{"compound": "BaGa(BO3)F2", "space_group": "P63/m", "method": "r²SCAN with HSE06 band edges", "remark": "only lower bounds", "p-type Fermi-level pinning energy relative to the valence band maximum [eV]": 1.97, "EC − EF at the n-type dopability limit [eV]": 1.43}
{"compound": "luzonite-type Ga3InN4", "system": "In-site vacancy (VIn)", "method": "r²SCAN with HSE06 band edges", "emission bandwidth at 300 K for hole capture by a center of charge -1 [eV]": 0.37}
{"compound": "BeGeP2", "space_group": "I-42d, #122", "method": "r²SCAN with HSE06 band edges", "p-type Fermi-level pinning energy relative to the valence band maximum [eV]": -0.17, "EC − EF at the n-type dopability limit [eV]": -0.21}
{"compound": "orthorhombic Ba2SiO4", "space_group": "Pnma", "system": "(101) surface, ending in 2 O over Ba, from the bulk band edges", "method": "HSE06", "electron affinity χ [eV]": -0.6}
{"compound": "TaZn2N3", "space_group": "Cmc2_1, #36", "system": "H interstitial (H_i)", "method": "DD-RSH-CAM", "(-/+) transition level above the valence band [eV]": 3.17, "(-/+) transition level below the conduction band [eV]": 0.88}
{"compound": "PbTe0.486S0.514", "space_group": "Fm-3m, #225", "system": "random solid solution", "method": "HSE06", "calculated electronic band gap [eV]": 1.0}
{"compound": "MoErO4F", "space_group": "P2_1/c, #14", "system": "F-on-O antisite defect (FO), on the 4e position, fractional coordinates 0.31, 0.22, 0.29", "method": "r²SCAN with HSE06 band edges", "remark": "further charges may be stable; 4f levels left out", "(0/+) donor level above the valence band [eV]": 3.87, "(0/+) donor level below the conduction band [eV]": 1.37}
{"compound": "C14H14N12O6Zn", "space_group": "P-1", "system": "N vacancy, site 2i at 0.0 0.1 0.24, in equilibrium with the phases into which the crystal would decompose", "method": "r²SCAN+rVV10 with HSE06 band edges", "remark": "further charges may be stable", "formation energy for EF in the middle of the band gap [eV]": 1.36}
{"compound": "La2ZnPtO6", "space_group": "P21/c", "system": "Mg on La's site", "method": "r²SCAN with HSE06 band edges", "remark": "further charges may be stable", "number of unpaired electrons in the 0 charge state": 1, "number of unpaired electrons in the -1 charge state": 0.00}
{"compound": "stannite-type CCdTS", "system": "(110) face, outermost layer Cu2S2, subsurface CdSnS2", "method": "r2SCAN", "work function Φ [eV]": 5.7}
{"compound": "MgAl7", "space_group": "Fm-3m", "system": "(110) surface, ending in MgAl3 over 4 Al", "method": "r2SCAN", "work function Φ [eV]": 3.9}
{"compound": "C15 Co2Ta", "system": "isolated Cu solute atom", "method": "r2SCAN", "remark": "it replaces Ta; with a chemical potential of -0.41 eV for the replaced atom", "solution energy relative to the elemental solute [eV]": 0.09}
{"compound": "hafnia", "space_group": "Pca2_1, #29", "system": "Ta–Al complex (TaHf–AlHf)", "method": "PBE0", "remark": "some electrons of Al_Hf–Ta_Hf(-3) may be the host's own; some electrons of Al_Hf–Ta_Hf(-4) may be the host's own; Al_Hf–Ta_Hf(-4) may not be converged", "(4-/3-) transition level above the valence band [eV]": 5.76}
{"compound": "barite-type barium chromate", "system": "neutral Cr-site vacancy (VCr), under chromium-rich conditions", "method": "r2SCAN", "energy of formation [eV]": 10.3}
{"compound": "monoclinic silver(I) carbonate", "system": "(11-1) face, outermost layer AgO, subsurface C", "method": "r2SCAN", "surface formation energy [J/m^2]": 0.4}
{"compound": "SnAu", "space_group": "Pnma, #62", "system": "(100) face, outermost layer Au, subsurface Sn", "method": "r2SCAN", "azimuthally averaged tensile surface stress [N/m]": 0.7}